DFT results

BaAl3Si (P4/mmm) by r²SCAN → magnetic moment per atom 0.00 Bohr magnetons per atom
Cd6Te5S (P31m) by r2SCAN+rVV10 → magnetic moment per atom 0.00 Bohr magnetons per atom